Q: What does r²SCAN+rVV10 give for TiO2 (brookite, 1 Sn in place of Ti per 16 f.u. cell) (P1 symmetry, relaxed to zero stress) (remark: not checked against measurements; the brookite cell's phonons weren't tested)?
A: The shortest lattice parameter is 5.150 Å, the second-largest lattice parameter is 5.458 Å, the maximum lattice parameter is 9.198 Å, the formula-unit volume is 32.31 Å3 and the max. displacement from ideal site is 0.11 Å.